[r²SCAN+rVV10] germanium dibromide in Pnma: net moment = 0.00 μB per atom
[DFT (PBEsol)] W₃Os₂SiC (311) surface in Fd3̄m: surface energy = 3.03 J/m²
[r²SCAN+rVV10] KSr₂ScCu₂Zn₂ in P6̄m2: shear modulus = 6 GPa, Young's modulus = 17 GPa
[DFT (r2SCAN)] KCa2La2Fe2TiSbO12 in P-1: bulk modulus = 72 GPa